Computed values

compound; space group; case; functional; remark; result
hexagonal ZrS (zirconium monosulfide); P6₃/mmc, no. 194; (101̄0) facet, slab thickness = 8.7 Å; DFT (PBEsol); -; average DOS within approximately ±0.2 eV of the Fermi level 0.885 states/eV per atom
FePt4Ni3; P-4m2; neutral Fe vacancy, 32-atom cell, from the pure elements; DFT-LDA; -; energy of formation 1.47 eV
ZrSn3Se8; P-3m1; S substituting for Se (next to 3 Sn), 1 in 24; PBE+D3(BJ); -; ΔE_sub -0.23 eV
orthorhombic calcium cadmium fluoride CaCdF₄; Pmmn, no. 59; (100) facet, slab thickness = 3.9 Å; PBEsol+D3; -; E_vac − E_CBM 3.04 eV
monoclinic Cu-Zn compound Cu₇Zn; P2/m, no. 10; -; DFT (PBEsol); -; "lattice parameter a 4.372 Å; lattice parameter b 2.558 Å; c 8.407 Å"
trigonal AlBN₂; P3m1, no. 156; (112̄0) facet, slab thickness = 7.1 Å; HSE06@PBE; -; computed lowest direct bandgap 3.682 eV
tetragonal barium strontium lead oxide BaSr₂PbO; P4/mmm, no. 123; -; DFT (PBEsol); -; formation energy per atom -1.47 eV atom⁻¹
wolframite-type scandium orthoniobate; P2/c, no. 13; -; DFT (PBE); doubtful: it includes the strain energy of another functional's geometry; formation energy per atom -3.10 eV atom⁻¹